{"formula": "FeRuO4", "sg": "Imm2", "xc": "DFT (PBEsol)", "calculated E_gap [eV]": 0.00}
{"formula": "CoMn", "sg": "P3m1, #156", "case": "+2.4% biaxial strain in (10-10), no Poisson relaxation", "xc": "DFT-LDA", "density of electronic states g(E) within roughly 0.2 eV on either side of the Fermi level [states/eV per atom]": 1.529, "mean Fermi velocity ⟨v_F⟩ [10⁵ m/s]": 2.302, "spin polarization near the Fermi level [%]": -3.03, "maximum local spin moment [μ_B]": 1.198}